| Crystal | Space group | Theory | Result |
|---|---|---|---|
| RbCu(CO3)2 | R-3, rhombohedral | r²SCAN | hole eff. mass (ab plane) 2.6 m₀ |
| Rb2Cd5As4 | Cmcm, orthorhombic | r²SCAN+rVV10 | hole effective mass along a 0.19 m₀; effective hole mass parallel to b 0.98 m₀; effective mass of holes in the c direction 1.5 m₀ |
| Na3PdGa3O8 | R-3m | r²SCAN | hole eff. mass (ab plane) 1.8 m₀ |
| TbB3O6 | Pbcn | r²SCAN | effective mass of holes in the c direction 1.3 m₀; hole effective mass along a 3.4 m₀; effective hole mass parallel to b 6.0 m₀ |
| Cs2AgCuF6 | I4/mmm | r²SCAN | hole eff. mass (ab plane) 1.8 m₀; effective mass of holes in the c direction 0.94 m₀ |
| K2UNpS6 | P21/c, monoclinic | r²SCAN+rVV10 | effective hole mass parallel to b 0.75 m₀; valence-band hole effective mass at an angle of 14° to the reciprocal axis c* 0.79 m₀; m* of holes at 14° from the a-axis 1.2 m₀ |
| C12H10CuN6O3 | P-1, triclinic | r²SCAN+rVV10 | effective mass of holes in the c direction 7.3 m₀ |
| V2AtCl5 | Pm | r²SCAN+U+rVV10 | mh* at 7° from [101] 1.8 m₀; mh* at 7° from [10−1] 5.8 m₀ |
| CaTi(PO4)2 | C2/c | r²SCAN | effective hole mass parallel to b 3.4 m₀; valence-band hole effective mass at an angle of 24° to the reciprocal axis c* 4.9 m₀; mh* at 4° from [10−1] 26 m₀ |
| BaYCl5 | C2/c, monoclinic | r²SCAN+rVV10 | mh* at 13° from [10−1] 2.7 m₀; mh* at 16° from [101] 12 m₀; effective hole mass parallel to b 12 m₀ |
| GaSnMoO6 | P42nm | r²SCAN+U | hole eff. mass (ab plane) 2.6 m₀; effective mass of holes in the c direction 3.4 m₀ |
| C15H12F3N3 | P-1 | r²SCAN+rVV10 | m* of holes at 3° from the a-axis 1.6 m₀; mh* at 5° from [01−1] 18 m₀ |
| Cs2BrF | P4/nmm, tetragonal | r²SCAN+rVV10 | hole eff. mass (ab plane) 7.3 m₀; effective mass of holes in the c direction 14 m₀ |
| RbK3Cr2O8 | P-3m1 | r²SCAN | hole eff. mass (ab plane) 7.2 m₀; effective mass of holes in the c direction 26 m₀ |
| calcite-type ScBO3 | R-3c | r²SCAN | hole eff. mass (ab plane) 2.2 m₀; effective mass of holes in the c direction 4.9 m₀ |
| Rb2PbNpS4 | P2/m, monoclinic | r²SCAN+rVV10 | m* of holes at 4° from the a-axis 0.47 m₀; effective hole mass parallel to b 1.2 m₀; valence-band hole effective mass at an angle of 4° to the reciprocal axis c* 3.3 m₀ |
| Gd6RuCl10 | P-1, triclinic | r²SCAN+rVV10 | mh* at 4° from [1−10] 5.6 m₀; mh* at 10° from [11−1] 48 m₀ |
| Nb2O2(Se2O5)(SeO3)2 | Pc, monoclinic | r²SCAN | effective mass of holes in the c direction 1.2 m₀; effective hole mass parallel to b 9.4 m₀ |
| K2ReBrCl6 | P1 | r²SCAN+rVV10 | mh* at 13° from [10−1] 32 m₀; m* of holes at 27° from the a-axis 44 m₀ |
| LaAg5Te4 | Immm, orthorhombic | r²SCAN+rVV10 | hole effective mass along a 0.078 m₀; effective hole mass parallel to b 0.76 m₀; effective mass of holes in the c direction 2.5 m₀ |
| AgCoS2 | R-3m | r²SCAN | hole eff. mass (ab plane) 2.2 m₀; effective mass of holes in the c direction 1.3 m₀ |
| Sr3CdBr8 | C222, orthorhombic | r²SCAN+rVV10 | hole effective mass along a 1.9 m₀; effective mass of holes in the c direction 2.8 m₀ |
| LaSCl | P4/nmm, tetragonal | r²SCAN+rVV10 | hole eff. mass (ab plane) 0.72 m₀; effective mass of holes in the c direction 5.5 m₀ |
| DyFeO3 | Pnma, orthorhombic | r²SCAN+U | hole effective mass along a 2.5 m₀; effective mass of holes in the c direction 2.8 m₀; effective hole mass parallel to b 3.0 m₀ |